Calculated properties

- K3In2I5 (space group C2/m): DFT (PBEsol) calculated smallest direct gap 2.256 eV
- Zn7Al (space group P-6m2): PET-MAD-S 1.6 (machine-learned potential) (remark: without LO-TO splitting) top optical phonon 326 cm⁻¹
- SnSiGe3O9 (space group C2): HISS (remark: doubtful) mean electron mass 1.58 electron masses
- CuBr3 (space group R-3m): GFN1-xTB (tight binding) calculated smallest direct gap 0.569 eV
- Ag2CdGeTe2Se2 (space group C2), biaxial ε∥ = +0.75%, (100) plane: DFT (PBEsol) energy relative to the unstrained cell 0.398 meV/atom, mean in-plane stress, positive in tension 0.298 GPa
- Sc6Zn2AlIn3 (space group I4mm): PET-MAD-S 1.6 (machine-learned potential) energy of formation -0.49 eV per atom
- TiTaW2 (space group F-43m): DFT (PBEsol) (remark: without LO-TO splitting) top optical phonon 266 cm⁻¹
- W3TiRh2 (space group Fmm2): PET-MAD-S 1.6 (machine-learned potential) shear modulus (Hill average) 63.93 GPa, Young's modulus (Hill average) 176.8 GPa, Poisson's ratio (Hill average) 0.383, longitudinal speed of sound in a polycrystal 4.880 km/s, transverse speed of sound in a polycrystal 2.129 km/s, elastic Debye temperature 285.2 K
- La3P2S (space group P-3m1): r2SCAN meta-GGA resistivity at 300 K 22.1 μΩ cm
- CaZnAl (space group P4/nmm): vdW-DF-cx density of states within about 0.2 eV of the Fermi level 0.498 states/eV per atom
- β-molybdenum monoboride (space group Cmcm), biaxial ε∥ = +0.5%, (010) plane: OFR2 density of states within about 0.2 eV of the Fermi level 0.444 states/eV per atom, mean Fermi velocity 5.808 10⁵ m/s, energy relative to the unstrained cell 0.896 meV/atom, mean in-plane stress, positive in tension 2.816 GPa
- Ir2Zn3 (space group P-3m1): r2SCAN meta-GGA lowest optical phonon at the zone centre (negative if imaginary) 89.52 cm⁻¹
- GaAl4Sb5 (space group R3m): DFT (PBEsol) hole mass (harmonic mean over directions) 0.131 m_e, shear modulus (Hill average) 29.45 GPa, Young's modulus (Hill average) 74.62 GPa, elastic constant C11 97.80 GPa, elastic constant C12 33.94 GPa
- LaCdSi (space group I41md): DFT (PBEsol) elastic constant C33 154.2 GPa, elastic constant C44 46.74 GPa, Poisson's ratio (Hill average) 0.245, longitudinal speed of sound in a polycrystal 4.666 km/s, transverse speed of sound in a polycrystal 2.712 km/s, elastic Debye temperature 309.4 K
- HfZr2Ti3Nb3Pd3 (space group Cmm2): optB86b-vdW density of states within about 0.4 eV of the Fermi level 0.989 states/eV per atom
- LaZrBi (space group P4/nmm): rev-vdW-DF2 calculated band gap 0.00 eV